DFT results

Ag2SiSe3 (P2_1/c, #14)
functional: PBEsol
density: 5.723 g/cm³
mean distance to the nearest neighbour: 2.389 Å
lattice constant a: 6.719 Å
lattice constant b: 6.867 Å
lattice constant c: 13.65 Å
β of the conventional cell: 117.6 °

Sc6TaNbO2 (Fm-3m)
functional: SevenNet-0 (machine-learned potential)
transverse speed of sound in a polycrystal: 3.744 km/s
elastic Debye temperature: 479.0 K

RuNiAl2 (Fm-3m)
functional: r2SCAN+rVV10
density of states within about 0.2 eV of the Fermi level: 0.374 states/eV per atom
mean Fermi velocity: 4.496 10⁵ m/s
Drude plasma energy (mean over directions): 4.871 eV
resistivity times mean free path, ρλ (mean over directions): 13.29 10⁻¹⁶ Ω m²

Ti6PtSn2 (P-62m, #189)
functional: optB86b-vdW
formation energy: -0.45 eV/atom